Simulation summary

- ordered In0.75Ga0.25Se0.5Te0.25S0.25 [P31m]: PET-OMat-S (machine-learned potential) (remark: doubtful: it includes the strain energy of another functional's geometry) In3GaSe2S2–In3GaSe2Te2 mixing energy (P3m1 endmembers as reference) -4.212 meV/atom
- In9Ga3Se6Te5S [P31m]: r²SCAN+D4 (remark: doubtful: it includes the strain energy of another functional's geometry) In3GaSe2S2–In3GaSe2Te2 mixing energy (P3m1 endmembers as reference) -0.837 meV/atom